DFT results

Within HSE06 hybrid DFT, wolframite-type magnesium tungstate [No. 13] is found to have a lowest ω_opt(Γ) (< 0 if imaginary) of 97.40 cm-1.

Within HSE06 hybrid DFT, sodium cyanide [No. 62] (remark: doubtful: two programs disagree under PBEsol) is found to have a lowest ω_opt(Γ) (< 0 if imaginary) of 34.11 cm-1.

Within PET-OMat-S+D3(BJ) (machine-learned potential), In1 S3 Sb1 [No. 36] (+2.4% uniaxial strain along [010]) is found to have a lowest ω_opt(Γ) (< 0 if imaginary) of 31.27 cm-1.

Ag6 O6 P2 S1 Se1 [No. 146] was studied in DFT (PBEsol), where its lowest ω_opt(Γ) (< 0 if imaginary) equals 35.78 cm-1.